[rVV10] Ta2CTe2 (R-3m): density of states N(E) averaged over approximately E_F ± 0.2 eV = 0.262 states/eV per atom, G_H = 27.01 GPa, modulus of elasticity (Hill average) = 70.53 GPa, elastic modulus C11 = 198.1 GPa, elastic modulus C12 = 46.09 GPa, elastic modulus C13 = 21.59 GPa
[WC] TiNbZn2 (P4/mmm): density of states N(E) averaged over approximately E_F ± 0.2 eV = 0.693 states/eV per atom, Fermi velocity averaged over the Fermi surface = 3.759 10⁵ m/s
[vdW-DF2] CuInCa2P2 (P-6m2), in the Ca2AuCuP2 lattice: density of states N(E) averaged over approximately E_F ± 0.2 eV = 0.495 states/eV per atom
[WC] NiTi2Si2 (P4/mbm): density of states N(E) averaged over approximately E_F ± 0.2 eV = 0.583 states/eV per atom
[WC] ordered Ta0.2Nb0.8N (P-6m2): density of states N(E) averaged over approximately E_F ± 0.2 eV = 0.106 states/eV per atom
[OFR2] PdNiAuIn (Pmmm), -3% biaxial strain in the (001) plane: density of states N(E) averaged over approximately E_F ± 0.2 eV = 0.292 states/eV per atom, strain energy per atom = 21.91 meV atom⁻¹, average in-plane stress (tensile positive) = -7.984 GPa
[MS-PBEl] NbZr3N2 (Amm2): density of states N(E) averaged over approximately E_F ± 0.2 eV = 0.416 states/eV per atom
[HSE] Hf2AlSi2 (Immm), +1.6% biaxial strain in the (010) plane: density of states N(E) averaged over approximately E_F ± 0.2 eV = 0.348 states/eV per atom, strain energy per atom = 7.189 meV atom⁻¹, average in-plane stress (tensile positive) = 4.087 GPa
[r²SCAN+SOC] MoRh5 (P-62m): density of states N(E) averaged over approximately E_F ± 0.2 eV = 1.082 states/eV per atom
[HSE] A15 V3Si, under uniaxial strain of -1% in the [110] direction: density of states N(E) averaged over approximately E_F ± 0.2 eV = 0.913 states/eV per atom, strain energy per atom = -1.909 meV atom⁻¹, tension-positive uniaxial stress = 0.102 GPa
[LDA] hexagonal TaB2: density of states N(E) averaged over approximately E_F ± 0.2 eV = 0.326 states/eV per atom, Fermi velocity averaged over the Fermi surface = 9.044 10⁵ m/s
[mBEEF] RuMoNb2 (Fm-3m): density of states N(E) averaged over approximately E_F ± 0.2 eV = 0.472 states/eV per atom, Fermi velocity averaged over the Fermi surface = 3.900 10⁵ m/s
[LDA] A15 AlV3, under uniaxial strain of +1.5% in the [110] direction: density of states N(E) averaged over approximately E_F ± 0.2 eV = 1.603 states/eV per atom, maximum local spin moment = 0.000 μB
[r²SCAN+D3(BJ)-ATM] TaNbCu3Al3 (P4mm), -3% biaxial strain in the (001) plane: density of states N(E) averaged over approximately E_F ± 0.2 eV = 0.464 states/eV per atom, strain energy per atom = 19.93 meV atom⁻¹, average in-plane stress (tensile positive) = -7.960 GPa
[r²SCAN] NiPt2W (I4/mmm), in the TaPt2Ni lattice: density of states N(E) averaged over approximately E_F ± 0.2 eV = 0.657 states/eV per atom, Fermi velocity averaged over the Fermi surface = 3.562 10⁵ m/s, maximum local spin moment = 0.000 μB, free-carrier plasma energy averaged over all directions = 4.154 eV, ħω_p,ab = 4.543 eV, intraband plasma frequency ω_p (E ∥ c) = 3.240 eV
[HSE] VTaSi2As2 (P4mm): density of states N(E) averaged over approximately E_F ± 0.2 eV = 0.182 states/eV per atom
[r²SCAN+rVV10] ZrYB4 (P6/mmm): density of states N(E) averaged over approximately E_F ± 0.2 eV = 0.222 states/eV per atom, free-carrier plasma energy averaged over all directions = 5.280 eV, ħω_p,ab = 5.490 eV, intraband plasma frequency ω_p (E ∥ c) = 4.833 eV, direction-averaged ρλ = 13.06 10⁻¹⁶ Ω m², in-plane ρ_0 × λ (⊥ c) = 11.97 10⁻¹⁶ Ω m²
[vdW-DF] RhIr (P4/mmm): density of states N(E) averaged over approximately E_F ± 0.2 eV = 1.269 states/eV per atom, Fermi velocity averaged over the Fermi surface = 5.384 10⁵ m/s, free-carrier plasma energy averaged over all directions = 9.235 eV, ħω_p,ab = 9.339 eV, intraband plasma frequency ω_p (E ∥ c) = 9.024 eV, direction-averaged ρλ = 3.794 10⁻¹⁶ Ω m²
[HSE] LiGaTe2 (R-3m): density of states N(E) averaged over approximately E_F ± 0.2 eV = 0.174 states/eV per atom, Fermi velocity averaged over the Fermi surface = 4.531 10⁵ m/s, elastic modulus C11 = 49.41 GPa, elastic modulus C12 = 63.81 GPa, elastic modulus C13 = 15.93 GPa, elastic modulus C33 = 57.21 GPa
[r²SCAN+SOC] CuW7 (C2/m): density of states N(E) averaged over approximately E_F ± 0.2 eV = 0.367 states/eV per atom
[HSE] BiPb4 (P-3m1): density of states N(E) averaged over approximately E_F ± 0.2 eV = 0.524 states/eV per atom
[LDA] ZrSnS2Te2 (P3m1), -1.5% uniaxial strain along [11-20]: density of states N(E) averaged over approximately E_F ± 0.2 eV = 0.247 states/eV per atom, strain energy per atom = 1.469 meV atom⁻¹, tension-positive uniaxial stress = -1.096 GPa
[N12] SnCdCu2SeTe3 (Cm): density of states N(E) averaged over approximately E_F ± 0.2 eV = 0.041 states/eV per atom
[OFR2] Ag2Au (C2/m), biaxially strained by -2.25% in the (001) plane: density of states N(E) averaged over approximately E_F ± 0.2 eV = 0.255 states/eV per atom, strain energy per atom = 9.086 meV atom⁻¹, average in-plane stress (tensile positive) = -4.012 GPa
[GGA-PBEsol] Zr2AgAs4 (P-4m2): density of states N(E) averaged over approximately E_F ± 0.2 eV = 0.206 states/eV per atom, G_H = 53.59 GPa, modulus of elasticity (Hill average) = 138.1 GPa, elastic modulus C11 = 190.5 GPa, elastic modulus C12 = 93.86 GPa, elastic modulus C13 = 72.83 GPa
[HSE] CuAg2GeS4 (I-4): density of states N(E) averaged over approximately E_F ± 0.2 eV = 0.647 states/eV per atom
[LDA] ScZr4In (Cmmm): density of states N(E) averaged over approximately E_F ± 0.2 eV = 1.197 states/eV per atom
[HSE] Zr2InMg (P4/mmm): density of states N(E) averaged over approximately E_F ± 0.2 eV = 0.753 states/eV per atom, Fermi velocity averaged over the Fermi surface = 4.000 10⁵ m/s, G_H = 37.11 GPa, modulus of elasticity (Hill average) = 96.34 GPa, elastic modulus C11 = 113.7 GPa, elastic modulus C12 = 74.98 GPa
[GGA-PBEsol] RuHf3N4 (Cmmm): density of states N(E) averaged over approximately E_F ± 0.2 eV = 0.454 states/eV per atom
[EV93] Zn3N2 (P-3m1): density of states N(E) averaged over approximately E_F ± 0.2 eV = 0.035 states/eV per atom
[GGA-PBEsol] Fe2CeSi2 (I4/mmm): density of states N(E) averaged over approximately E_F ± 0.2 eV = 1.102 states/eV per atom
[rMS-RPBEl] MoN (P6_3/mmc), biaxially strained by +2.4% in the (10-10) plane: density of states N(E) averaged over approximately E_F ± 0.2 eV = 0.383 states/eV per atom, strain energy per atom = 25.96 meV atom⁻¹, average in-plane stress (tensile positive) = 17.01 GPa